Computed values

Calculations on an O atom (bonded to 3 Ga and 1 Zn; 3.54 Å from the defect) at interstitial H (charge -1; as a hydroxyl; nearest metals Ga at 2.4 Å, Ga at 2.5 Å, Ga at 2.6 Å, Ga at 2.6 Å and Ga at 2.9 Å) in amorphous Ga-Zn oxide (Ga:Zn = 5:1) with HSE06 on r²SCAN geometries (remark: such values missed their lab check; a learned potential made the glass; metals trap two of the electrons; includes a lasting rearrangement of the glass; the sign means little, as η is near 1) yield a ¹⁷O quadrupole coupling constant (C_Q) of 2.62 MHz.

Calculations on an O atom (bonded to 1 In and 3 Zn; 3.17 Å from the defect) at an O vacancy (charge +2; the missing O was bonded to 1 In and 2 Zn; nearest metals Zn at 2.0 Å, Zn at 2.1 Å, In at 2.2 Å, Zn at 3.4 Å and Zn at 3.6 Å) in amorphous In-Zn oxide (In:Zn = 1:1) with DFT-r2SCAN (remark: such values missed their lab check; a learned potential made the glass) yield a ¹⁷O quadrupole coupling constant (C_Q) of -1.27 MHz and an EFG asymmetry parameter η of 0.29.

Calculations on an O atom (bonded to 2 In and 1 Zn; 2.31 Å from the defect) at an O vacancy holding one H (charge +1; as H on metal; the missing O was bonded to 2 In and 2 Zn; nearest metals Zn at 1.5 Å, In at 2.2 Å, In at 2.3 Å, Zn at 2.3 Å and Zn at 3.4 Å) in In-Ga-Zn oxide (amorphous, 3:1:1 metal atomic ratio) with LAK on r²SCAN geometries (remark: such values missed their lab check; a learned potential made the glass) yield a ¹⁷O quadrupole coupling constant (C_Q) of 4.69 MHz.

With DFT-r2SCAN, we obtain for an O atom (bonded to 1 In and 3 Zn at 1.99 to 2.15 Å) in amorphous In-Zn oxide (In:Zn = 2:1) (defect-free, quenched sample 5) (remark: such values missed their lab check; a learned potential made the glass) a ¹⁷O quadrupole coupling constant (C_Q) of -3.21 MHz and an EFG asymmetry parameter η of 0.47.

With LAK on r²SCAN geometries, we obtain for an O atom (bonded to 5 Zn; 3.63 Å from the defect) at interstitial H (charge +1; as a hydroxyl; nearest metals Zn at 2.3 Å, Zn at 2.4 Å, Zn at 2.6 Å, Zn at 2.7 Å and Zn at 2.8 Å) in amorphous In-Zn oxide (In:Zn = 1:5) (remark: such values missed their lab check; a learned potential made the glass; includes a lasting rearrangement of the glass) a ¹⁷O quadrupole coupling constant (C_Q) of 1.95 MHz.

Calculations on an O atom (bonded to 2 Ga and 2 Zn at 1.84 to 2.18 Å) in amorphous In-Ga-Zn oxide (In:Ga:Zn = 1:2:1) (defect-free, quenched sample 8) with HSE06 on r²SCAN geometries (remark: such values missed their lab check; a learned potential made the glass; the sign means little, as η is near 1) yield a ¹⁷O quadrupole coupling constant (C_Q) of -2.24 MHz.

With HSE06 on r²SCAN geometries, we obtain for an O atom (bonded to 1 In, 1 Ga and 2 Zn; 2.75 Å from the defect) at an O vacancy holding one H (charge -1; as H on metal; the missing O was bonded to 2 In and 2 Zn; nearest metals Zn at 1.9 Å, In at 2.1 Å, Zn at 2.7 Å, In at 3.0 Å and Ga at 3.2 Å) in In-Ga-Zn oxide (amorphous, 1:1:2 metal atomic ratio) (remark: such values missed their lab check; a learned potential made the glass; metals trap two of the electrons, and in HSE06 such forms are almost never as stable as charge +1) a ¹⁷O quadrupole coupling constant (C_Q) of -1.28 MHz.

Calculations on an O atom (bonded to 1 In and 2 Ga; 3.04 Å from the defect) at an O vacancy holding one H (charge +1; as H on metal; the missing O was bonded to 2 In and 1 Ga; nearest metals Ga at 2.0 Å, In at 2.1 Å, In at 2.2 Å, In at 3.4 Å and In at 3.6 Å) in a-In-Ga-O (cation ratio In:Ga = 2:1) with HSE06 on r²SCAN geometries (remark: such values missed their lab check; a learned potential made the glass; includes a lasting rearrangement of the glass) yield a ¹⁷O quadrupole coupling constant (C_Q) of 6.36 MHz.

With DFT-r2SCAN, we obtain for an O atom (bonded to 1 Ga and 2 Zn at 1.82 to 1.92 Å) in a-Ga-Zn-O (cation ratio Ga:Zn = 1:1) (defect-free, quenched sample 4) (remark: such values missed their lab check; a learned potential made the glass) a ¹⁷O quadrupole coupling constant (C_Q) of 5.00 MHz and an EFG asymmetry parameter η of 0.81.

Calculations on an O atom (bonded to 2 Ga and 1 Zn; 2.50 Å from the defect) at interstitial H (charge +1; as a hydroxyl; nearest metals Ga at 2.3 Å, In at 2.8 Å, Ga at 3.0 Å, Zn at 3.1 Å and Ga at 3.2 Å) in amorphous In-Ga-Zn oxide (In:Ga:Zn = 1:4:1) with DFT-r2SCAN (remark: such values missed their lab check; a learned potential made the glass; includes a lasting rearrangement of the glass) yield a ¹⁷O quadrupole coupling constant (C_Q) of 5.96 MHz and an EFG asymmetry parameter η of 0.62.

With DFT-r2SCAN, we obtain for an O atom (bonded to 3 In and 1 Zn; 3.98 Å from the defect) at an O vacancy (charge +2; the missing O was bonded to 4 In; nearest metals In at 2.1 Å, In at 2.2 Å, In at 2.5 Å, In at 2.7 Å and In at 3.0 Å) in In-Ga-Zn oxide (amorphous, 10:1:1 metal atomic ratio) (remark: such values missed their lab check; a learned potential made the glass; includes a lasting rearrangement of the glass) a ¹⁷O quadrupole coupling constant (C_Q) of 2.05 MHz and an EFG asymmetry parameter η of 0.52.

With DFT-r2SCAN, we obtain for an O atom (bonded to 1 In and 2 Ga; 2.61 Å from the defect) at interstitial H (charge -1; as H on metal; nearest metals Ga at 1.6 Å, Ga at 2.2 Å, Ga at 2.6 Å, In at 2.8 Å and Ga at 3.1 Å) in amorphous In-Ga oxide (In:Ga = 1:2) (remark: such values missed their lab check; a learned potential made the glass; usually not the lowest form at this charge; the sign means little, as η is near 1) a ¹⁷O quadrupole coupling constant (C_Q) of 4.49 MHz and an EFG asymmetry parameter η of 0.97.

Calculations on an O atom (bonded to 1 In and 2 Ga; 2.92 Å from the defect) at an O vacancy holding one H (charge -1; as H on metal; the missing O was bonded to 4 Ga; nearest metals Ga at 1.4 Å, Ga at 1.8 Å, Ga at 2.3 Å, Ga at 2.5 Å and Ga at 3.3 Å) in a-In-Ga-O (cation ratio In:Ga = 1:5) with DFT-r2SCAN (remark: such values missed their lab check; a learned potential made the glass; it may ionize in a larger cell; metals trap two of the electrons, and in HSE06 such forms are almost never as stable as charge +1) yield a ¹⁷O quadrupole coupling constant (C_Q) of 5.80 MHz and an EFG asymmetry parameter η of 0.50.

With LAK on r²SCAN geometries, we obtain for an O atom (bonded to 4 In; 3.78 Å from the defect) at two interstitial H from a split H2 (charge 0; as one H on metal and a hydroxyl; the metals nearest to either H are In at 1.7 Å, In at 2.7 Å, In at 2.8 Å, In at 2.9 Å and In at 3.2 Å) in amorphous In2O3 (remark: such values missed their lab check; a learned potential made the glass; includes a lasting rearrangement of the glass) a ¹⁷O quadrupole coupling constant (C_Q) of 1.13 MHz.

Calculations on an O atom (bonded to 2 Ga at 1.79 Å) in a-Ga-Zn-O (cation ratio Ga:Zn = 2:1) (defect-free, quenched sample 4) with DFT-r2SCAN (remark: such values missed their lab check; a learned potential made the glass; the sign means little, as η is near 1) yield a ¹⁷O quadrupole coupling constant (C_Q) of 4.92 MHz and an EFG asymmetry parameter η of 0.94.

Calculations on an O atom (bonded to 2 Ga; to 2 Ga and 1 Zn without the defect; 3.12 Å from the defect) at interstitial H (charge -1; as a hydroxyl; nearest metals Ga at 2.4 Å, Zn at 2.6 Å, Zn at 2.7 Å, Zn at 2.8 Å and Zn at 2.8 Å) in a-Ga-Zn-O (cation ratio Ga:Zn = 1:5) with LAK on r²SCAN geometries (remark: such values missed their lab check; a learned potential made the glass; metals trap two of the electrons, and in HSE06 such forms are almost never as stable as charge +1; includes a lasting rearrangement of the glass; the sign means little, as η is near 1) yield a ¹⁷O quadrupole coupling constant (C_Q) of -4.81 MHz.

With HSE06 on r²SCAN geometries, we obtain for an O atom (bonded to 3 Ga at 1.86 to 1.96 Å) in amorphous Ga2O3 (defect-free, quenched sample 6) (remark: such values missed their lab check; a learned potential made the glass) a ¹⁷O quadrupole coupling constant (C_Q) of 6.11 MHz.

Calculations on an O atom (bonded to 3 Ga; 2.38 Å from the defect) at an O vacancy with one H 3.2 Å away (charge -1; as H on metal; the missing O was bonded to 1 In and 2 Ga; the metals nearest to the vacant site are In at 1.7 Å, Ga at 1.7 Å, Ga at 2.2 Å, Ga at 2.6 Å and Ga at 3.5 Å) in a-In-Ga-O (cation ratio In:Ga = 1:1) with LAK on r²SCAN geometries (remark: such values missed their lab check; a learned potential made the glass; metals trap two of the electrons, and in HSE06 such forms are almost never as stable as charge +1; includes a lasting rearrangement of the glass) yield a ¹⁷O quadrupole coupling constant (C_Q) of 5.40 MHz.

Calculations on an O atom (bonded to 3 In and 1 Ga at 1.86 to 2.32 Å) in In-Ga-Zn oxide (amorphous, 3:2:1 metal atomic ratio) (defect-free, quenched sample 6) with HSE06 on r²SCAN geometries (remark: such values missed their lab check; a learned potential made the glass) yield a ¹⁷O quadrupole coupling constant (C_Q) of -3.63 MHz.

Calculations on an O atom (bonded to 2 In and 1 Zn; 3.10 Å from the defect) at an O vacancy holding two H (charge 0; as two H on metals; the missing O was bonded to 3 In and 1 Ga; nearest metals Ga at 1.9 Å, In at 2.3 Å, In at 2.4 Å, In at 2.8 Å and Zn at 3.3 Å) in low-density amorphous InGaZnO4 (5.53 g/cm³) with HSE06 on r²SCAN geometries (remark: such values missed their lab check; a learned potential made the glass; includes a lasting rearrangement of the glass) yield a ¹⁷O quadrupole coupling constant (C_Q) of 4.38 MHz.

Calculations on an O atom (bonded to 4 Zn; 3.53 Å from the defect) at an O vacancy holding one H (charge -1; as H on metal; the missing O was bonded to 1 Ga and 2 Zn; nearest metals Ga at 1.6 Å, Zn at 1.7 Å, Zn at 2.3 Å, Zn at 3.1 Å and Zn at 3.2 Å) in In-Ga-Zn oxide (amorphous, 1:1:4 metal atomic ratio) with DFT-r2SCAN (remark: such values missed their lab check; a learned potential made the glass; metals trap two of the electrons, and in HSE06 such forms are almost never as stable as charge +1) yield a ¹⁷O quadrupole coupling constant (C_Q) of 0.70 MHz and an EFG asymmetry parameter η of 0.84.

With DFT-r2SCAN, we obtain for an O atom (bonded to 1 Ga and 3 Zn; 3.48 Å from the defect) at interstitial H (charge -1; as a hydroxyl; nearest metals Zn at 2.5 Å, Zn at 2.5 Å, In at 2.7 Å, Ga at 2.7 Å and Zn at 3.2 Å) in In-Ga-Zn oxide (amorphous, 2:1:3 metal atomic ratio) (remark: such values missed their lab check; a learned potential made the glass; it may ionize in a larger cell; metals trap two of the electrons, and in HSE06 such forms are almost never as stable as charge +1) a ¹⁷O quadrupole coupling constant (C_Q) of -1.78 MHz and an EFG asymmetry parameter η of 0.56.

With HSE06 on r²SCAN geometries, we obtain for an O atom (bonded to 3 In and 1 Ga; 3.34 Å from the defect) at an O vacancy with one H 2.6 Å away (charge -1; as H on metal; the missing O was bonded to 2 In and 2 Zn; the metals nearest to the vacant site are In at 1.6 Å, In at 1.9 Å, Zn at 2.6 Å, Zn at 2.7 Å and Zn at 2.9 Å) in In-Ga-Zn oxide (amorphous, 5:1:6 metal atomic ratio) (remark: such values missed their lab check; a learned potential made the glass; it may ionize in a larger cell; metals trap two of the electrons, and in HSE06 such forms are almost never as stable as charge +1; the sign means little, as η is near 1) a ¹⁷O quadrupole coupling constant (C_Q) of 3.12 MHz.

With LAK on r²SCAN geometries, we obtain for an O atom (bonded to 2 In and 2 Zn; 3.15 Å from the defect) at an O vacancy holding one H (charge -1; as H on metal; the missing O was bonded to 3 In and 1 Zn; nearest metals In at 2.0 Å, In at 2.0 Å, Zn at 2.3 Å, In at 2.5 Å and In at 3.7 Å) in In-Ga-Zn oxide (amorphous, 5:1:3 metal atomic ratio) (remark: such values missed their lab check; a learned potential made the glass; it may ionize in a larger cell; metals trap two of the electrons, and in HSE06 such forms are almost never as stable as charge +1; the sign means little, as η is near 1) a ¹⁷O quadrupole coupling constant (C_Q) of -2.28 MHz.